Calculated properties

| Formula | System | Theory | Mode-averaged relative phonon linewidth ⟨Γ/ω⟩ (MLFF + BTE, 600 K) [%] |
|---|---|---|---|
| n = 2 Ruddlesden–Popper O$_7$Sr$_3$Ti$_2$ | temperature: 600 | Boltzmann equation in PET-MAD, on a structure that the potential relaxed and DFT didn't | 10.68 |